Computed values

- monolayer HfSe2 on a polar monolayer of α-In2Se3-type In2Te3, 2×2 on √3×√3 cells, rotated by 30°, the polar layer strained to fit, the polar layer's dipole towards HfSe2, which lies on its fourfold side: HSE06-D3(BJ) on r2SCAN+rVV10 geometries (remark: not checked against measurements) electrostatic potential jump across the slab, top minus bottom vacuum 0.975 V
- monolayer WSe2 on a polar monolayer of α-In2Se3-type Ga2Se3, 2×2 on √3×√3 cells, rotated by 30°, the polar layer strained to fit, the polar layer's dipole away from WSe2, which lies on its sixfold side: rev-vdW-DF2 (remark: not checked against measurements) electrostatic potential jump across the slab, top minus bottom vacuum -0.974 V